At the LAK on r2SCAN geometries level, a Zn atom (bonded to 4 O; 2.54 Å from the defect) at an O vacancy (charge +2; the missing O was bonded to 2 In and 2 Zn; nearest metals In at 1.8 Å, Zn at 2.2 Å, Zn at 2.5 Å, In at 2.9 Å and Zn at 3.2 Å) in In-Zn-O in the amorphous phase (In:Zn at. ratio 1:5) (remark: such values missed their lab check; a learned potential made the glass) shows a quadrupole coupling C_Q of ⁶⁷Zn of 28.7 MHz.

According to r2SCAN+rVV10, a perovskite (SrTiO₃)_4 cell with Ti occupying 1 of the Sr positions and 1 more left vacant (fully optimized lattice, most stable atomic arrangement found) (remark: not checked against measurements) has an energy relative to 0.5 perovskite SrTiO3 + 0.75 rutile TiO2 of 467.8 meV per formula unit.